We ran HSE06-D3(BJ)//r2SCAN+rVV10 on the reaction Bi (adatom) + P (top layer) → Bi (top layer) + P (adatom) (incorporation of an adatom) on clean InP(110) surface (1.47 nm² cell) (remark: not checked against measurements) and found that its E<sub>inc</sub> (negative = favorable) is 0.54 eV.

When the reaction N (adatom) + As (top layer) → N (top layer) + As (adatom) (incorporation of an adatom) on clean Si(001)-2×1, with its top layer of As (2.36 nm² cell) is calculated with rev-vdW-DF2//r2SCAN+rVV10 (remark: not checked against measurements), the E<sub>inc</sub> (negative = favorable) is -1.10 eV.